At the r²SCAN + harmonic transition-state theory level, C diffusing interstitially in Ag in Fm-3m (CH4/H2 atmosphere at 1 bar per gas, treated as a dilute solid solution with no compound precipitation) (remark: this method missed its lab check on diffusivities) shows a log₁₀[Φ/(atoms m⁻¹ s⁻¹)] at 100 °C of -51.0, a log₁₀[Φ/(atoms m⁻¹ s⁻¹)] at 400 °C of -15.3 and a log₁₀[Φ/(atoms m⁻¹ s⁻¹)] at 800 °C of 1.5.